According to PET-OMat-S+D3(BJ) (machine-learned potential), Zn2BePbS4 (space group P3m1) has an E_form of -0.72 eV/atom.
According to r2SCAN+D3(BJ), CaAt2 (space group P-3m1) (biaxially strained by +3% in the (0001) plane) has a directional harmonic mean hole mass ⟨1/m_h*⟩⁻¹ of 0.547 m_0, a ΔE vs. the undeformed cell of 7.336 meV/atom and a mean in-plane normal stress in the tension-positive convention of 0.881 GPa.
At the r2SCAN+rVV10 level, Zn3Ru2Y (space group P6/mmm) shows a density of electronic states g(E) within roughly 0.2 eV on either side of the Fermi level of 0.677 states/eV per atom.
According to r2SCAN+SOC, MoHf4 (space group C2/m) (remark: doubtful: it includes the strain energy of another functional's geometry) has an E − E(R-3m) of 13.82 meV/atom.
According to r²SCAN, Ru6WMoGe8 (space group R3) has an E_form of -0.16 eV/atom.
At the GGA-PBEsol level, NbTaFeO6 (space group Cm) (all spins aligned parallel) shows a volume of 12.1 A^3/atom.
At the DD-r2SCANH level, thiourea (CH4N2S) phase VI (under an applied pressure of 2 GPa) shows a calculated bandgap energy of 5.50 eV.
At the r²SCAN level, PtCoGeSi3 (space group R3m) shows a calculated bandgap energy of 0.00 eV.